Computed values

| formula | case | functional | remark | oxygen-17 quadrupolar coupling C_Q [MHz] |
|---|---|---|---|---|
| amorphous InGaZnO4 (cooled at 270 K/ps) | O atom (bonded to 2 Ga and 1 Zn; to 3 Ga and 1 Zn without the defect; 2.50 Å from the defect) at an O vacancy (charge 0; the missing O was bonded to 1 In, 1 Ga and 2 Zn; nearest metals In at 1.6 Å, Zn at 1.8 Å, Ga at 2.3 Å, Zn at 2.8 Å and Ga at 3.4 Å) | LAK on r2SCAN geometries | such values missed their lab check; a learned potential made the glass | 3.20 |